DFT results

hexagonal MgRuAs (10-10) surface (#189), thickness t = 5.8 Å
functional: r2SCAN meta-GGA
mean nearest-neighbor separation: 2.526 angstrom
film thickness measured between the outermost atomic centers: 4.492 angstrom
smallest interatomic separation: 2.434 angstrom

TaCu2Zn3 (P4/mmm), (110) surface, 6.0 Å film
functional: r2SCAN meta-GGA
mean nearest-neighbor separation: 2.536 angstrom
film thickness measured between the outermost atomic centers: 4.273 angstrom
smallest interatomic separation: 2.473 angstrom